Simulation summary

Ni3Cu2Al (P-3m1) by EAM (force field) => elastic tensor component C44 40.63 GPa, ν_VRH 0.297, longitudinal acoustic velocity (polycrystalline average) 4.590 km/s, transverse sound velocity v_t of the polycrystalline aggregate 2.465 km/s, Debye temperature (elastic) 358.5 K
ordered GaSe0.625S0.375 (P3m1) by SevenNet-0+D3(BJ) (machine-learned potential) => elastic tensor component C44 7.08 GPa, ν_VRH 0.279
TiGeO4 (I41/a) by DFT (PBEsol) => elastic tensor component C44 28.74 GPa, ν_VRH 0.374
Ca2H3Br (P-3m1) by DFT (r2SCAN) => elastic tensor component C44 30.16 GPa, ν_VRH 0.233, longitudinal acoustic velocity (polycrystalline average) 5.295 km/s, transverse sound velocity v_t of the polycrystalline aggregate 3.124 km/s, Debye temperature (elastic) 417.3 K
NbW2AlN4 (P3m1) by PET-OMat-S (machine-learned potential) (remark: doubtful: the cell is unstable against strain in DFT) => elastic tensor component C44 12.29 GPa, ν_VRH 0.431
Sc5P4Se (I4/m) by PET-OMat-S (machine-learned potential) => elastic tensor component C44 45.86 GPa, maximum phonon frequency at Γ (simulation cell) 331.6 1/cm, ν_VRH 0.233, longitudinal acoustic velocity (polycrystalline average) 6.866 km/s, transverse sound velocity v_t of the polycrystalline aggregate 4.050 km/s, Debye temperature (elastic) 499.6 K
Hf2Ti2BiSb (I4mm) by SevenNet-0 (machine-learned potential) => elastic tensor component C44 26.34 GPa, ν_VRH 0.420
YAuO (P4/nmm) by DFT (PBEsol) => elastic tensor component C44 17.85 GPa, ν_VRH 0.350, longitudinal acoustic velocity (polycrystalline average) 3.839 km/s, transverse sound velocity v_t of the polycrystalline aggregate 1.843 km/s, Debye temperature (elastic) 238.5 K
Fr2KCl3 (P-3m1) by DFT (PBEsol) => elastic tensor component C44 11.84 GPa, ν_VRH 0.302, longitudinal acoustic velocity (polycrystalline average) 2.398 km/s, transverse sound velocity v_t of the polycrystalline aggregate 1.276 km/s, Debye temperature (elastic) 125.4 K
Co2Pd3Ni2 (R3m) by EAM (force field) => elastic tensor component C44 53.34 GPa, ν_VRH 0.345, longitudinal acoustic velocity (polycrystalline average) 4.925 km/s, transverse sound velocity v_t of the polycrystalline aggregate 2.396 km/s, Debye temperature (elastic) 341.7 K
V-phase Sc2AlSi2 by SevenNet-l3i5 (machine-learned potential) => elastic tensor component C44 57.58 GPa, ν_VRH 0.291, longitudinal acoustic velocity (polycrystalline average) 6.847 km/s, transverse sound velocity v_t of the polycrystalline aggregate 3.715 km/s, Debye temperature (elastic) 476.7 K
Ni2ZnAl2 (P-3m1) by PET-OMat-S (machine-learned potential) => elastic tensor component C44 65.42 GPa, ν_VRH 0.296, longitudinal acoustic velocity (polycrystalline average) 6.009 km/s, transverse sound velocity v_t of the polycrystalline aggregate 3.232 km/s, Debye temperature (elastic) 447.0 K
ZrTiMoPd (F-43m) by DFT (PBEsol) => elastic tensor component C44 64.69 GPa, ν_VRH 0.324, longitudinal acoustic velocity (polycrystalline average) 5.574 km/s, transverse sound velocity v_t of the polycrystalline aggregate 2.846 km/s, Debye temperature (elastic) 373.2 K
ZrNi2Ge3 (I4/mmm) by PET-OMat-S (machine-learned potential) => elastic tensor component C44 63.54 GPa, ν_VRH 0.299, longitudinal acoustic velocity (polycrystalline average) 5.277 km/s, transverse sound velocity v_t of the polycrystalline aggregate 2.825 km/s, Debye temperature (elastic) 375.4 K
Sr4MgIn3 (R-3m) by PET-MAD-S 1.6 (machine-learned potential) => elastic tensor component C44 16.74 GPa, maximum phonon frequency at Γ (simulation cell) 164.5 1/cm, ν_VRH 0.224, longitudinal acoustic velocity (polycrystalline average) 3.475 km/s, transverse sound velocity v_t of the polycrystalline aggregate 2.073 km/s, Debye temperature (elastic) 210.9 K
Ga8N3As4Sb (P3m1) by PET-MAD-S 1.6 (machine-learned potential) => elastic tensor component C44 36.52 GPa, ν_VRH 0.304
Ag9Cu (P4/mmm) by EAM (force field) => elastic tensor component C44 48.69 GPa, ν_VRH 0.366, longitudinal acoustic velocity (polycrystalline average) 3.825 km/s, transverse sound velocity v_t of the polycrystalline aggregate 1.756 km/s, Debye temperature (elastic) 231.1 K
Na2AgAuTe2 (P-6m2) by MACE-MPA-0 (machine-learned potential) => elastic tensor component C44 4.27 GPa, ν_VRH 0.361, longitudinal acoustic velocity (polycrystalline average) 2.627 km/s, transverse sound velocity v_t of the polycrystalline aggregate 1.225 km/s, Debye temperature (elastic) 135.9 K
CaCuBi (P63mc) by MACE-MPA-0 (machine-learned potential) => elastic tensor component C44 37.29 GPa, ν_VRH 0.246, longitudinal acoustic velocity (polycrystalline average) 3.361 km/s, transverse sound velocity v_t of the polycrystalline aggregate 1.951 km/s, Debye temperature (elastic) 223.7 K
ordered Cd0.8Zn0.2O (R3m) by MACE-MPA-0 (machine-learned potential) => elastic tensor component C44 15.06 GPa, ν_VRH 0.405, longitudinal acoustic velocity (polycrystalline average) 4.388 km/s, transverse sound velocity v_t of the polycrystalline aggregate 1.754 km/s, Debye temperature (elastic) 234.4 K
Ti5Co4Al (P4/mmm) by EAM (force field) (remark: doubtful: it relaxed to a cell whose proportions differ from the given one's by over 8%) => elastic tensor component C44 70.74 GPa, ν_VRH 0.352, longitudinal acoustic velocity (polycrystalline average) 5.506 km/s, transverse sound velocity v_t of the polycrystalline aggregate 2.627 km/s, Debye temperature (elastic) 358.3 K
Nb4Ru (R-3m) by PET-OMAD-S (machine-learned potential) => elastic tensor component C44 78.45 GPa, maximum phonon frequency at Γ (simulation cell) 224.6 1/cm, ν_VRH 0.344, longitudinal acoustic velocity (polycrystalline average) 5.390 km/s, transverse sound velocity v_t of the polycrystalline aggregate 2.629 km/s, Debye temperature (elastic) 344.7 K [experiment: Nb0.8Ru0.2 (alloy, Im-3m): Debye temperature = 330 K]
CdGaAsSe (R3m) by DFT (PBEsol) => elastic tensor component C44 23.23 GPa, ν_VRH 0.304, longitudinal acoustic velocity (polycrystalline average) 4.143 km/s, transverse sound velocity v_t of the polycrystalline aggregate 2.200 km/s, Debye temperature (elastic) 249.6 K
ordered Cr2In0.5Al0.5C (P-6m2) by MACE-MPA-0 (machine-learned potential) => elastic tensor component C44 85.25 GPa, ν_VRH 0.263, longitudinal acoustic velocity (polycrystalline average) 6.509 km/s, transverse sound velocity v_t of the polycrystalline aggregate 3.691 km/s, Debye temperature (elastic) 535.2 K
Fe3Co2Pt (P-3m1) by SevenNet-l3i5 (machine-learned potential) => elastic tensor component C44 7.21 GPa, ν_VRH 0.416, longitudinal acoustic velocity (polycrystalline average) 5.110 km/s, transverse sound velocity v_t of the polycrystalline aggregate 1.941 km/s, Debye temperature (elastic) 285.3 K
Ti3IrCo2 (P4/mmm) by MACE-MPA-0 (machine-learned potential) (remark: doubtful: it relaxed to a cell whose proportions differ from the given one's by over 8%) => elastic tensor component C44 51.28 GPa, ν_VRH 0.407, longitudinal acoustic velocity (polycrystalline average) 4.896 km/s, transverse sound velocity v_t of the polycrystalline aggregate 1.939 km/s, Debye temperature (elastic) 272.6 K
Hf2AuSi2 (P4/mbm) by MACE-MPA-0 (machine-learned potential) => elastic tensor component C44 117.2 GPa, maximum phonon frequency at Γ (simulation cell) 385.3 1/cm, ν_VRH 0.344
Mg6PtGa2 (P-62m) by PET-OMat-S (machine-learned potential) => elastic tensor component C44 26.10 GPa, ν_VRH 0.271, longitudinal acoustic velocity (polycrystalline average) 4.512 km/s, transverse sound velocity v_t of the polycrystalline aggregate 2.530 km/s, Debye temperature (elastic) 311.3 K
Pt3B2 (R-3c) by PET-OMAD-S (machine-learned potential) => elastic tensor component C44 125.0 GPa, ν_VRH 0.353, longitudinal acoustic velocity (polycrystalline average) 4.697 km/s, transverse sound velocity v_t of the polycrystalline aggregate 2.238 km/s, Debye temperature (elastic) 326.5 K
Zr4In2N (I41/amd) by SevenNet-l3i5 (machine-learned potential) => elastic tensor component C44 35.39 GPa, ν_VRH 0.354, longitudinal acoustic velocity (polycrystalline average) 4.707 km/s, transverse sound velocity v_t of the polycrystalline aggregate 2.239 km/s, Debye temperature (elastic) 278.3 K
Ta5Nb2N7 (P-6m2) by PET-OMAD-S (machine-learned potential) => elastic tensor component C44 184.0 GPa, ν_VRH 0.238
ordered Ba0.5Ca0.5Ni2Ge (P-6m2) by PET-OMat-S (machine-learned potential) => elastic tensor component C44 14.69 GPa, ν_VRH 0.303, longitudinal acoustic velocity (polycrystalline average) 4.272 km/s, transverse sound velocity v_t of the polycrystalline aggregate 2.270 km/s, Debye temperature (elastic) 281.7 K